[PBEsol] potassium lutetium sulfide (KLuS2) in C2/m, no. 12, substitutional chlorine on the sulfur site (Cl(S)), under -1.5% of biaxial strain in the (10-10) plane, 1 in 18 (remark: doubtful): energy of substitution = 0.47 eV
[LDA] potassium palladium chloride (K2PdCl4) in P4/mmm, no. 123, substitutional antimony on the palladium site (Sb(Pd)), 1 in 4: energy of substitution = 0.19 eV
[PBE+D3(BJ)] PtSeTe in P3m1, Cl substituting for Se, 1 in 9: energy of substitution = 0.27 eV
[PBEsol] hafnium titanium oxide (HfTiO4) in Cm, no. 8, substitutional palladium on the titanium site (Pd(Ti)) (6-fold site), 1 in 8 (remark: doubtful: it includes the strain energy of another functional's geometry): energy of substitution = 9.06 eV
[PET-OMat-S (machine-learned potential)] hafnium tantalum niobium carbide (Hf2Ta3NbC6) in P2/m, no. 10, substitutional molybdenum on the tantalum site (Mo(Ta)) (site 1 of 2), 1 in 6: energy of substitution = 1.58 eV
[PBE] MnP-type PdSi in Pnma, Sb substituting for Si, 1 in 16: energy of substitution = 0.99 eV
[SevenNet-l3i5 (machine-learned potential)] tantalum titanium carbide (Ta3TiC4) in Pm-3m, no. 221, substitutional chlorine on the carbon site (Cl(C)) (next to 6 Ta), 1 in 16: energy of substitution = 2.31 eV
[LDA] TeS3 in Im-3m, Se substituting for Te, 1 in 8: energy of substitution = -0.21 eV
[MACE-MPA-0 (machine-learned potential)] 2H-AlP, substitutional germanium on the aluminum site (Ge(Al)), 1 in 18: energy of substitution = 1.51 eV
[r2SCAN] AlIMg2N2 in I-4m2, no. 119, substitutional cobalt on the magnesium site (Co(Mg)) (4-fold site), 1 in 10: energy of substitution = 2.55 eV
[PBEsol] Li2RhPtGa4 intermetallic in R-3m, no. 166, substitutional tin on the gallium site (Sn(Ga)) (14-fold site), under +2% of biaxial strain in the (0001) plane ({111} on the underlying cubic axes), 1 in 16 (remark: doubtful: it includes the strain energy of another functional's geometry): energy of substitution = 0.16 eV
[PBEsol] RbMgBO3 in P63/mmc, Zn substituting for B, 1 in 6: energy of substitution = 4.99 eV